Sn3SO6 [Cmcm], on the lattice of Pb3SO6 by LDA (remark: doubtful) => orientationally averaged effective hole mass (harmonic average) 4.261 m₀
Al2PAs [R3m], (0001) plane strained biaxially by -2.4% by PBEsol => ΔE vs. the undeformed cell 14.11 meV/atom, half-trace of the in-plane stress tensor (compression negative) -4.423 GPa
Fe (iron) [Fm-3m] by PBE (remark: doubtful) => D(E) averaged from about 0.2 eV below to about 0.2 eV above EF 1.733 states/eV per atom, average band velocity magnitude at EF 3.556 10⁵ m/s, G_Hill 175.2 GPa, VRH Young's modulus 436.2 GPa, elastic stiffness coefficient c11 424.8 GPa, elastic stiffness coefficient c12 214.7 GPa [measured: Fe (Im-3m): shear modulus = 81 GPa (298 K); Fe (bcc): Young's modulus = 205 GPa (polycrystal, randomly oriented grains)]
Pt2SnSi [Pmc21] by PBE => heat of formation -0.52 eV/atom